Calculated properties

| Crystal | Method | Remark | Evf of Rh [eV] | Self-interstitial formation energy in Rh [eV] |
|---|---|---|---|---|
| Rh self-diffusion along the Σ11 (113)[1-10] symmetric tilt grain boundary in fcc Rh | RPBE | the same calculation in r2SCAN missed its lab check | 1.44 | 3.83 |